First-principles data

Compound & Functional & Remark & Conduction band discontinuity (insulator relative to the semiconductor) [eV] & Valence band discontinuity (barrier for holes) [eV] \\
\hline
interface between a-Hf₀.₉Y₀.₁O₁.₉₅ and 1L-WS₂ & r²SCAN with hybrid band edges & a learned potential made the glass; this method failed its lab check & 2.001 & 2.079 \\